| formula | symmetry | case | functional | remark | result | measured |
|---|---|---|---|---|---|---|
| Nb2GaC MAX phase | P63/mmc | - | HISS | doubtful: it includes the strain energy of another functional's geometry | structural energy difference relative to the R3m form -4.25 meV/atom | - |
| GeSi2N4 | Fd-3m | at 7.5 GPa | HSE06 | - | calculated bandgap energy 4.9 eV | - |
| BeSe | P4/nmm | - | r²SCANh | - | calculated minimum direct band gap 3.707 eV | BeSe (zincblende, F-43m): smallest direct gap = 5.5 eV (direct gap at zone centre) |
| cubic Ag3TaSe4 | P-43m | - | r2SCAN | - | a-axis lattice constant 6.231 Å; volumetric mass density 5.632 g/cm³; ⟨dNN⟩ 2.528 Å | - |
| tetragonal ScGaCo2 | I4/mmm | - | r2SCAN | - | average volume per atom 13 Å³/atom | - |
| monoclinic Y6C3Se2S | C2/m | at 1.5 GPa | HSE06 | - | average volume per atom 19 Å³/atom | - |
| cubic triiron aluminide | Fm-3m | +2% biaxial strain in the (001) plane, other dimensions held | r²SCAN+SOC | - | net spin moment 1.9 Bohr magnetons per atom | unstrained Fe3Al (Fm-3m): saturation moment per atom = 1.3 μB |
| orthorhombic Pb2Mg2S3Se | Pmm2 | - | PBEsol | - | ΔEf -0.8 eV/atom | - |
| tetragonal Pt2CuZn | I4/mmm | - | PBEsol | without LO-TO splitting | top zone-centre optical mode 225 cm⁻¹ | - |
| tetragonal Ca4AuZn | P4/mmm | - | PBEsol | without LO-TO splitting | top zone-centre optical mode 194 cm⁻¹ | - |
| wurtzite cadmium selenide | - | -1.5% uniaxial strain along [11-20] | r2SCAN | - | mean ε_trans 0.530 % | - |
| TiVAl2 | I4/mmm | - | PBEsol | - | c13 106.1 GPa; c33 191.4 GPa; c44 129.4 GPa; orientationally averaged unscreened plasma frequency 4.451 eV; intraband plasma energy for polarisation parallel to the basal plane 4.325 eV; Drude plasma frequency for light polarized along c 4.694 eV | - |
| rhombohedral Sc2In2AlN5 | R-3m | - | LDA | doubtful: it includes the strain energy of another functional's geometry | ΔEf -1.2 eV/atom | - |
| tetragonal Li2HfZn3 | P4/mmm | - | mBEEF | doubtful: the cell isn't fully relaxed | average volume per atom 15 Å³/atom | - |
| trigonal Ru2CuAl3 | P3m1 | on the lattice of Ag2CuAl3 | r²SCAN+D3(BJ)-ATM+SOC | - | electronic DOS in a window of about ±0.2 eV centered on the Fermi energy 0.608 states/eV per atom | - |
| tetragonal NiCu2Al4 | I4/mmm | - | MACE-MPA-0 (machine-learned potential) | - | ΔEf -0.3 eV/atom | - |
| orthorhombic TiNbWRu | Pmmm | - | AM05 | - | average volume per atom 15 Å³/atom | - |
| cubic ordered Al0.875In0.125 | Fm-3m | - | SOGGA | - | wavenumber of the lowest-lying optical phonon at the Brillouin zone centre (negative if imaginary) 75.47 cm⁻¹ | - |
| orthorhombic LuHfZr2 | Cmmm | - | HSE06 | doubtful: it includes the strain energy of another functional's geometry | ΔEf 0.2 eV/atom | - |
| Ta3Mo2 | R-3m | - | LDA | - | average volume per atom 16 Å³/atom | - |
| tetragonal CuAl | P4/mmm | - | PBEsol | - | electronic DOS in a window of about ±0.2 eV centered on the Fermi energy 0.300 states/eV per atom; average Fermi velocity 8.780 10⁵ m/s | - |
| trigonal ZrNiZnAl | P-3m1 | on the lattice of ZrNiAuAl | PBEsol | - | calculated bandgap energy 0.0 eV | - |
| monoclinic B4NP2As | Pm | - | GFN1-xTB (tight binding) | - | bulk modulus 187 GPa | - |
| cubic RuCo2Ga | Fm-3m | on the lattice of FeCo2Ga | HSE06 | - | net spin moment 1.3 Bohr magnetons per atom | - |